rMS-RPBEl run on ZrWCoSi2 (I-4m2), +3% equibiaxial strain in (001) finished: near-Fermi-level density of states (DOS, window half-width ≈ 0.2 eV) = 0.855 states/eV per atom, spin polarisation in the vicinity of the Fermi level = -17.80 %, highest spin moment of any atom = 1.170 μ_B
LAK run on cubic perovskite barium bismuth oxide, 6 GPa finished: calculated band gap = 0.00 eV
SevenNet-0 (machine-learned potential) run on Ti3HfO (Pm-3m) finished: formation energy = -1.13 eV/atom
r²SCAN run on SrPt2P2 (I4/mmm) finished: formation energy = -0.80 eV/atom
EAM (force field) run on TiTaCo (Fmmm) finished: atomic volume = 15.6 A^3/atom
PBEsol+D3 run on Ca6SnSiO2 (P4/mmm), +1.2% equibiaxial strain in (110) finished: calculated band gap = 0.00 eV
r²SCAN run on ReNiSn (F-43m) finished: magnetic moment per atom = 0.95 μB/atom
WC run on Sr2MnNbO6 (Fm-3m) finished: near-Fermi-level density of states (DOS, window half-width ≈ 0.2 eV) = 0.265 states/eV per atom, spin polarisation in the vicinity of the Fermi level = 34.92 %, highest spin moment of any atom = 3.025 μ_B
r2SCAN+D3(BJ) run on TiWS2Se2 (P-3m1), +0.5% equibiaxial strain in (0001) finished: near-Fermi-level density of states (DOS, window half-width ≈ 0.4 eV) = 0.255 states/eV per atom, energy difference ΔE with respect to the unstrained lattice = 0.727 meV atom⁻¹, average in-plane stress (tensile positive) = 1.157 GPa
TASK run on B2PSb (I-42d) finished: calculated band gap = 1.18 eV
GGA-PBEsol run on HgSc4P4Te (R3m), lattice parameters set to HgIn4P4Te values finished: calculated lowest direct band-gap energy E_dir = 0.901 eV
HISS+SOC run on PdNi2InSb (P3m1), +1% equibiaxial strain in (0001) finished: calculated band gap = 0.00 eV
HSE run on Ba2SrCdTe4 (Cmmm) finished: mass per unit volume = 5.216 g/cm³, average nearest-neighbor distance = 3.242 Å
HSE run on MgGe2Sn2O5 (Cm) finished: calculated lowest direct band-gap energy E_dir = 2.541 eV
GGA-PBEsol run on AgPSe (Pnma) finished: atomic volume = 22.0 A^3/atom
N12 run on GaNbF8 (Cmmm) finished: direction-averaged optical dielectric constant = 2.433, zero-frequency electronic refractive index (directional average) = 1.560